Calculated properties

Formula	Symmetry	System	Theory	Remark	Result
C10H12Br10S8	P-1	(121) surface, ending in H over H and C3H2S4Br4	r²SCAN+rVV10	-	scalar surface stress ½ Tr f (positive if tensile) 0.0 N/m
Rh₀.₀₆₂Cd₀.₉₃₈Se	P6₃mc, no. 186	random solid solution	hybrid DFT (HSE06)	-	calculated electronic band gap 1.02 eV
ZnGa₁.₂₅Al₀.₇₅O₄	Fd3̄m, no. 227	random solid solution	hybrid DFT (HSE06)	-	calculated SOC-corrected band gap 4.91 eV
ordered Hf₀.₅Zr₀.₅O₂	Pc, no. 7	scandium-yttrium pair (Sc_{Hf}–Y_{Hf}), an ordered alloy	hybrid DFT (HSE06)	-	net spin moment at charge 0 0 μB; net spin moment at charge -2 0 μB
Ba₀.₅Sr₀.₅Gd₂O₄	Pnma, no. 62	random solid solution	DFT (r2SCAN)	-	V/N 15.7 Å3/atom
scheelite VLuO₄	-	native vanadium interstitial	r²SCAN with HSE06 band edges	-	E(+2/+1) - E_VBM 2.70 eV; E_CBM - E(+2/+1) 1.48 eV; E(+1/0) - E_VBM 3.10 eV; E_CBM - E(+1/0) 1.07 eV; E(0/−1) - E_VBM 3.67 eV; E_CBM - E(0/−1) 0.51 eV
Al₂GaN₃	Cc, no. 9	gallium-site magnesium	r²SCAN with HSE06 band edges	further charges may be stable	number of unpaired spins in charge state 0 1; number of unpaired spins in charge state -1 0.00
PdLi₂O₂	Immm, no. 71	lithium-site zinc	r²SCAN with HSE06 band edges	further charges may be stable	E(+1/0) - E_VBM 2.18 eV; E_CBM - E(+1/0) 1.01 eV